First-principles data

When the Pd₄Pr₃Ge₄ (015) surface in Immm is calculated with DFT-r2SCAN, the WF is 3.6 eV. We ran r2SCANh on Sn₈HfPb₇Te₁₆ in P1 and found that its cell volume per atom is 33 Å3/atom. We ran DFT-r2SCAN on the In₃Rh₂Y₃ (30-31) surface in P-62m and found that its E_surf is 1.2 J/m². We ran DFT-r2SCAN on the N interstitial (Nᵢ) in CuGe₆₄ in R-3m and found that its volume occupied by a single inserted N atom is 3.7 Å³ and its total magnetic moment of the cell with one extra N atom relative to the pristine cell is 0.00 Bohr magnetons. We ran the RPA on formation and cohesion (on r2SCAN's orbitals) on AlNb₃C in Cmcm and found that its ACFDT-RPA formation energy is -0.52 eV atom⁻¹ and its cohesive energy in the random-phase approximation is 6.76 eV atom⁻¹. When the Ir₂Nb (116) surface in I4₁/amd is calculated with the study of adsorption in BEEF-vdW (on RPBE's structures), the Bayesian error estimate for the CO adsorption energy (BEEF-vdW) is 0.23 eV. When ordered In₀.₈₇₅Al₀.₁₂₅As in F-43m is calculated with DFT-r2SCAN, the density is 5.35 g cm⁻³, the ΔE vs. competing phases is 10 meV atom⁻¹ and the cohesive energy (E_coh) is 3.12 eV atom⁻¹. We ran r2SCAN+rVV10 on SnPd₃Ba in I4mm and found that its density is 8.59 g cm⁻³, its ΔE vs. competing phases is 84 meV atom⁻¹, its cohesive energy (E_coh) is 4.39 eV atom⁻¹ and its density of states at the Fermi level is 0.30 per eV per atom. We ran r2SCAN+rVV10 on Au₅Pd₅Mn₂ in C2/m and found that its density is 14.34 g cm⁻³, its ΔE vs. competing phases is 11 meV atom⁻¹, its cohesive energy (E_coh) is 4.31 eV atom⁻¹ and its density of states at the Fermi level is 0.29 per eV per atom. We ran DFT-PBEsol on the AlNb₄C₂ (023) surface in Cmcm and found that its WF is 3.8 eV. When the AlRe₂ (001) surface in I4/mmm is calculated with DFT-r2SCAN, the WF is 4.2 eV. We ran derived from a search for surface states (r2SCAN+rVV10) on ZnCdHg₂S₄ in I-42m and found that its fraction of the bulk semilocal band gap retained at the surface is 100 %. We ran DFT-r2SCAN on the GaNi₆Fe₃ (113) surface in P2₁/m (remark: on (113), next to Fe and Ni) and found that its E_FS(H₂O dissociation, adjacent fragments, r²SCAN) is -1.63 eV. We ran r2SCAN+rVV10 on the (201) face of As₄S₄ (arsenic(II) sulfide) in C2/c and found that its E_surf is 0.2 J/m². We ran DFT-r2SCAN on Ir₃Ba₂O₈ in R-3m and found that its particle elongation (Gibbs–Wulff construction) is 1, its flatness of the Wulff polyhedron is 1.37, its ⟨γ⟩_Wulff is 0.799 J/m², its ΔE_f (5 nm particle) is -1.446 eV atom⁻¹ and its Wadell sphericity of the Wulff polyhedron is 0.92. We ran DFT-r2SCAN on the Ga₈Cu₃Ca₃ (100) surface in Immm and found that its WF is 3.9 eV.